Computed values

Compound	Symmetry	Case	Theory	Remark	Result
Co diffusion along the coincidence interface of Ru(0001) with β-Si3N4(0001)	-	25:3 supercell match, relative rotation 30°, with the strain (2.6% and 2.6%) applied to Si3N4	PBEsol	the same calculation in r2SCAN missed its lab check; an idealized interface	migration energy of the Co–vacancy pair on Ru sites along [2-1-10] 2.96 eV; migration energy of the Co–vacancy pair on Ru sites along [01-10] 2.96 eV; cobalt interstitial or interstitialcy migration barrier in the [2-1-10] direction 1.72 eV; cobalt interstitial or interstitialcy migration barrier in the [01-10] direction 1.72 eV
zinc-blende GeSi	-	Fe interstitial defect (Fe_{i}), ordered supercell, q = 0, 2 unpaired spins	r2SCAN + T-matrix	not checked against measurements; leaves out scattering by the defect's spin or reorientation; the real, disordered material conducts heat much less well	lowest-lying phonon scattering resonance frequency, phase-shift derived, sharp or broad 4.7 THz
HCOOH adsorbed on O-precovered Ru(0001) with 5.9 O atoms per nm²	-	lateral cell area: 1.02 nm²	rev-vdW-DF2	this method missed its lab check on clean surfaces	adsorption energy E_ads (negative = bound) -1.00 eV; change in E_ads with respect to the pristine surface (positive = less strongly bound) -0.16 eV
wurtzite ZnO	P6_3mc, no. 186	Li–Li defect pair (LiZn–LiZn), charge -1, spin 1/2, about C1 symmetry, nucleus: Zn with 4 O at 1.95 to 1.98 Å, 1.98 Å from the atom with the most spin	PBEsol on HSE06 geometries	-	C_Q(⁶⁷Zn) 8.10 MHz; spin-up minus spin-down electron count in the atom's Voronoi cell 0.016 electrons
substitutional lanthanum on an ruthenium site in a-Ru70Ta30	-	mean across local environments, one per site	r2SCAN	a learned potential made the glass	La Bader charge 0.99 e; Bader volume of La 17.6 Å^3; magnetic moment on La 0 Bohr magnetons; nearest-neighbor distance of La 2.59 angstrom
gas-phase formation of GeCl3NHN(CH3)2 and HCl from GeCl4 and (CH3)2NNH2 by protonolysis	-	-	PBE0-D3(BJ)//ωB97X-D3(BJ)	the same calculation in ωB97M-V missed its lab check on activation energies	enthalpic barrier at 298 K from infinitely separated reactants along the singlet reaction path 49.2 kJ mol⁻¹
amorphous Ga2O3	-	Ga atom (bonded to 6 O at 1.95 to 2.07 Å), defect-free, melt-quenched sample 7	HSE06 on r2SCAN geometries	such values missed their lab check; a learned potential made the glass	⁷¹Ga C_Q -6.5 MHz
second intermediate along the NH3-mediated Si–N hydrolysis pathway of an aqueous Si(NHSiH3)2(NH2)-NH2 cluster representing Si3N4	-	3 further explicit waters, etchant at 1 mol/L, associative path; at this point: adduct	ωB97M-V/SMD//B3LYP-D4	-	Wiberg bond index of the Si–N bond to the leaving group 0.34; net atomic charge of the silicon centre from intrinsic atomic orbitals 1.72 e; leaving-nitrogen IAO charge -0.77 e; Wiberg index of the Si–O bond just formed 0.69
densified a-SiO2	-	reaction Si-O + NH3 → Si-NH2 + H-O of one molecule with one Si-O bond, a single 1.63 Å bond, picked for its low product energy, between the attacked Si (bound to 4 O) and the leaving O (bound to 2 Si, bond angle 138°)	PBE0-D3(BJ) on r2SCAN+rVV10 geometries	barely checked against measurements; the glass is a bond-switching model; other bonds change too; probably about 0.2 eV too low, to judge by coupled cluster on molecules; includes the molecule's move from another atom, where it may react more easily	barrier to reaction from the molecule's energetically most favourable state beside the bond 0.78 eV
hydroxyl-terminated α-Al2O3(0001), 15.3 bridging OH per nm²	-	reaction O-H* + O-AlBr2* → (O)2AlBr* + HBr (later ligand exchange; following O-H* + AlBr3 → O-AlBr2* + HBr; the grafted Al is bonded to one O and two OH of the surface), lateral cell area of 1.37 nm²	rev-vdW-DF2//r2SCAN+rVV10	r2SCAN+rVV10 missed its lab check on barriers	E_act 0.39 eV; reverse barrier relative to an intermediate state 0.16 eV; max(E_j − E_i) over all states i and later states j of the reaction path, including the desorbed state 0.71 eV
thorium segregated at the Ir(111)∥TiN(001) coincidence interface	-	interfacial solute density of one atom per 1.02 nm², 16:11 surface cells in coincidence at 4.3°, TiN side strained by 3.6% and 0.3%	PBEsol	the same calculation in r2SCAN missed its lab check; an idealized interface, with no sites tried inside the TiN	change in ideal work of separation per segregant atom, Rice-Wang thermodynamic model, segregant on the TiN fracture surface (negative if embrittling) 2.97 eV
HfO2/SiO2 on Si0.5Ge0.5(001) pseudomorphically strained to Si	-	Hf atom (bonded to 7 O at 1.96 to 2.40 Å; 0.3 Å into the amorphous SiO2 from the SiO2/HfO2 interface nearest the channel's lower face) in a stack	PBEsol ΔSCF on HSE06 geometries	atoms' shifts narrowly missed their lab check; one small model of the interface; the alloy is an ordered stand-in; a final state kept from drawing electrons into an empty level; the frozen core made Hf's shifts 21% too large in test molecules; includes this model's interface dipole	Hf 4f chemical shift from the average binding energy in the bulk-like region of the amorphous HfO2 0.05 eV; initial-state shift ΔE_B of the Hf 4f level relative to its mean in the interior of the amorphous HfO2 -0.12 eV; final-state part of the Hf 4f CLS (vs. a-HfO2 interior mean) 0.17 eV
gaseous LaH(iPr)2	-	name: hydridodiisopropyllanthanum	ωB97X-D3(BJ)	-	La–H distance (center to ligand) 2.174 angstrom; La–C distance (center to ligand) 2.459 angstrom; θ(C–La–C) 122 deg; angle between the La–C and La–H bonds 116 deg
elementary step SiHCl3(ads) → SiHCl2(ads) + Cl(ads) on CsCl-structured RuSi(110) terminated by both Ru and Si, at Ru precoverage of 16.5 nm⁻²	-	lateral cell area: 0.97 nm²	optB88-vdW//rev-vdW-DF2	not checked against measurements; the program warned about an electronic state; an adsorbed state may be short-lived; it may split as it lands; the surface itself rearranges	reaction energy E_rxn, non-interacting separate adsorbates -2.45 eV
rutile MgF2	P42/mnm	Br on F's site	DD-RSH-CAM	a charge may not be stable	zero-phonon line (ZPL) for electron capture at q = +1 8.80 eV; Franck-Condon shift d_FC for capture of an electron by a center of charge +1 1.54 eV; average vibrational quantum for electron capture by a centre of charge +1 60 meV; HR factor S, lower limit (e⁻ capture, charge state +1) 25.9; classical CC-diagram barrier to nonradiative electron trapping by a defect of charge +1 8.55 eV; peak emission energy E_em for electron capture at charge +1 (if radiative) 7.26 eV
InGaZnO4 in a low-density amorphous state at 5.24 g/cm³	-	O atom (neighbours Ga at 1.81 Å (which has 4 O), In at 2.06 Å (5 O), In at 2.11 Å (6 O); 2.13 Å from the defect) at an O vacancy (charge +2; the missing O was bonded to 1 In, 1 Ga and 1 Zn; nearest metals Ga at 2.4 Å, In at 2.5 Å, Zn at 2.6 Å, Ga at 2.8 Å and Zn at 3.3 Å), broadening = 1 eV, energy calibrated to expt. ZnO peak	LAK with a full core hole on r2SCAN geometries	not checked against measurements; a learned potential made the glass	O K-edge σ_abs at peak 1 of 3 0.99 Mb; σ_peak (O K-edge, 2nd of 3 peaks) 0.95 Mb; oxygen K-edge X-ray absorption cross section at peak 3 of 3 0.51 Mb
orthorhombic ZrSi2	Cmcm, no. 63	Sn dopant on a Si site (SnSi), most favorable crystallographically distinct site	r2SCAN	not checked against measurements	solution energy of Sn relative to bulk Sn and bulk Si 0.54 eV
missing N atom near the interface of a Si2N2O film on Si(001)	-	z = 3.3 Å into a-Si2N2O (z = 0 at interface 1), bonding neighbors: 3 Si	HSE06	one site in one model; this method missed its lab check	effective U for charge state 0 0.49 eV
AlH2(CH3)* → AlH2* + CH3* on aluminum-terminated D0₂₃-phase ZrAl3(110)	-	-	rev-vdW-DF2	this method missed its lab check; the top lies below the separated reactants or products	forward activation barrier from the adsorbed reactant 0.52 eV; transition-state energy referenced to the vapour-phase reactant -1.69 eV
Ir(CH2CHCH2)3* → Ir(CH2CHCH2)2(CH2CCH2)* + H* on Ir(211) already carrying 7.7 × 10¹⁴ O adatoms/cm²	-	lateral cell area: 1.82 nm²	rev-vdW-DF2	this method missed its lab check on clean surfaces' barriers; it binds differently on the clean surface	transition-state destabilization relative to the clean surface, both energies referenced to the gas (positive = less stable) 3.33 eV
cubic BAs	F-43m, no. 216	vacancy-mediated Ge diffusion on the B sublattice, path: the lowest for long-range travel, charge -2	r2SCAN	not checked against measurements	E_m 3.82 eV; volume of migration, defined as +∂E_m/∂p 3.0 Å^3; rate of change of the diffusion barrier with equibiaxial tensile strain in the (001) plane, lowest value over orientations -114 meV/%; biaxial strain sensitivity of the activation energy for migration, (001) plane, tension positive, signed maximum over orientations 62 meV/%; min. dE_m/dε over orientations (uniaxial stress ∥ [110], tensile ε > 0) -65 meV/%; largest (most positive) strain coefficient of the migration energy among orientations, under uniaxial tension along [110] 53 meV/%
YAG (Y3Al5O12)	Ia-3d	interstitial K	DD-RSH-CAM	a lower state may be missing; the carriers may be the host's own; the host's gap may be too wide; this method missed its lab check	donor level (+/0) above E_v 7.61 eV; donor level (+/0) below E_c 0.47 eV
beta-Si3N4 (0001) (clean surface)	-	O atom (bonded to C; one of 3 alike) of intact adsorbed W(CO)6, areal coverage of 0.67 per square nanometer	r2SCAN on r2SCAN+rVV10 geometries	the surface is metastable, as it has a lower form	Bader effective charge of oxygen in the ground state -1.15 e; q_Bader(O) with the core hole (hole charge included) -0.70 e; extra electrons in the adsorbate's Bader volumes with the core hole relative to the ground state (overestimate of charge transfer) 0.34
perovskite-type BaTiO3 in which yttrium replaces 1 of the titanium atoms and fluorine replaces 1 of the oxygen atoms in 8 formula units	-	lowest-energy config. found, stress = 0, SG P1, pseudocubic a ≤ b ≤ c, single domain, 0 K, const. strain	LDA	the same calculation in r2SCAN+rVV10 missed its lab check; the field probably drives it into or near another form; the cell is polar, so this may be a frozen ferroelectric's response	a-axis polarisation induced by a field of 1 MV/cm in the less polarisable sense 3.88 μC/cm²
the gas-phase ligand exchange Mo((CH3)3CN)2(N(CH3)2)2 + Al(CH3)3 → Mo((CH3)3CN)2(N(CH3)2)(CH3) + Al(N(CH3)2)(CH3)2	-	-	ωB97X-D3(BJ)	-	reaction entropy ΔS_r (298 K, 1 bar) -10.0 J/(mol K); vibrational zero-point term in Δ_rH 5.8 kJ mol⁻¹
interstitial oxygen near the interface between Si4O5N2 and Si(001)	-	0.5 Å into the amorphous Si4O5N2 from interface 1, bonded to 2 Si at charge 0, Fermi level at the VBM of Si, against O2 molecules	r2SCAN	one site in one model; the defect moves or rebonds away from this site; not checked against measurements	E_form(q = 0) -4.74 eV
clean Ag(111)	-	reaction MoCl5 → MoCl4* + Cl* (dissociative adsorption), lateral cell area of 1.15 nm²	RPBE//r2SCAN+rVV10	not checked against measurements	E_ads of the unreacted molecule (negative = bound) -0.37 eV; reaction energy ΔE, separated reactants → product -0.12 eV
otherwise H-covered Si(001)-2×1	-	band of the antisymmetric Ge-H stretch of GeH3 bonded to Ge (mixed with the antisymmetric Ge-H stretch of GeH3 bonded to Si; 2 modes per cell) at the reacting site after the step Ge2H6(g) → GeH3* + GeH3* (at the two atoms of one dimer (bare Si and bare Ge)), 2.4 nm² cell	r2SCAN+rVV10	the product may have lower forms	minimum harmonic wavenumber among the band's modes 2141 1/cm; harmonic vibrational frequency of the band's highest mode 2145 1/cm
SiBr2Cl(ads) → SiBrCl(ads) + Br(ads) on HfSi(210) (Si termination, b < c < a setting)	-	-	RPBE//rev-vdW-DF2	-	forward activation barrier from the adsorbed reactant 0.06 eV
intermediate species in the vapor-phase ligand exchange of TaHI4 with AlH3 producing TaH2I3 and AlH2I	-	S = 0, new bonds formed and old bonds not yet broken	ωB97M-V//ωB97X-D3(BJ)	not checked against measurements	enthalpy at 298 K with respect to the infinitely separated reactants -124.3 kJ mol⁻¹
hydroxylated monoclinic ZrO2(-111) surface (4.5 bridging OH/nm²)	-	C atom (bonded to H, 2 C and Ru; one of 4 alike) of intact adsorbed tricarbonyl(1,3-cyclohexadiene)ruthenium, areal coverage of 0.75 per square nanometer	PBEsol ΔSCF on r2SCAN+rVV10 geometries	not checked against measurements	core-level C 1s binding-energy shift (relative to C bonded to H, 2 C and Ru in gaseous Ru(chd)(CO)3, a mean over 4 such atoms) -0.85 eV
CH3NCCH2(ads) → CH3N(ads) + CH2C(ads) on Ni2Al3(10-11) with Al termination	-	-	optB88-vdW//rev-vdW-DF2	the same calculation in rev-vdW-DF2 missed its lab check; the barrier may be far too high, as the path may not begin at the reactant's lowest pose	forward activation barrier from the adsorbed reactant 1.56 eV; transition-state energy referenced to the vapour-phase reactant -1.73 eV